Simulation summary

compound & system & method & remark & result \\
\hline
isolated neutral Y–Sn atom pair & lowest electronic state found, head-on collision, by centre-of-mass energy & scalar-relativistic ωB97M-V & not checked against measurements & closest-approach distance at 1 eV 2.185 Å; closest-approach distance at 3 eV 2.041 Å; closest-approach distance at 10 eV 1.799 Å; closest-approach distance at 30 eV 1.531 Å; closest-approach distance at 100 eV 1.215 Å; closest-approach distance at 300 eV 0.942 Å \\
isolated neutral Fe–Cu atom pair & lowest electronic state found, head-on collision, by centre-of-mass energy & scalar-relativistic ωB97M-V & not checked against measurements & closest-approach distance at 1000 eV 0.525 Å; closest-approach distance at 3000 eV 0.3737 Å \\
isolated neutral Na–Mn atom pair & lowest electronic state found, head-on collision, by centre-of-mass energy & scalar-relativistic r2SCAN & not checked against measurements & closest-approach distance at 1 eV 2.126 Å; closest-approach distance at 3 eV 1.785 Å; closest-approach distance at 10 eV 1.424 Å; closest-approach distance at 30 eV 1.144 Å; closest-approach distance at 100 eV 0.861 Å; closest-approach distance at 300 eV 0.611 Å \\
isolated neutral V–Co atom pair & lowest electronic state found, head-on collision, by centre-of-mass energy & scalar-relativistic r2SCAN & not checked against measurements; r2SCAN's free V atom has a configuration that isn't the lowest in CCSD(T); r2SCAN's free Co atom has a configuration that isn't the lowest in CCSD(T) & closest-approach distance at 1 eV 1.455 Å; closest-approach distance at 3 eV 1.383 Å; closest-approach distance at 10 eV 1.254 Å; closest-approach distance at 30 eV 1.097 Å; closest-approach distance at 100 eV 0.889 Å \\
isolated neutral Rb–Sb atom pair & lowest electronic state found, head-on collision, by centre-of-mass energy & scalar-relativistic CCSD(T) & not checked against measurements & closest-approach distance at 1000 eV 0.692 Å; closest-approach distance at 3000 eV 0.4853 Å \\
isolated neutral S–V atom pair & lowest electronic state found, head-on collision, by centre-of-mass energy & scalar-relativistic ωB97M-V & not checked against measurements & closest-approach distance at 1 eV 1.570 Å; closest-approach distance at 3 eV 1.509 Å; closest-approach distance at 10 eV 1.371 Å; closest-approach distance at 30 eV 1.173 Å; closest-approach distance at 100 eV 0.915 Å; closest-approach distance at 300 eV 0.697 Å \\
an isolated pair of neutral Cr and Kr atoms & lowest electronic state found, head-on collision, by centre-of-mass energy & scalar-relativistic CCSD(T) & not checked against measurements; less sure, as one determinant describes the pair poorly & closest-approach distance at 10 eV 1.640 Å \\
isolated neutral I–Os atom pair & lowest electronic state found, head-on collision, by centre-of-mass energy & scalar-relativistic PBE0 & not checked against measurements; lacks spin-orbit coupling, which matters here & closest-approach distance at 1 eV 1.981 Å; closest-approach distance at 3 eV 1.904 Å; closest-approach distance at 10 eV 1.746 Å; closest-approach distance at 30 eV 1.539 Å; closest-approach distance at 100 eV 1.270 Å \\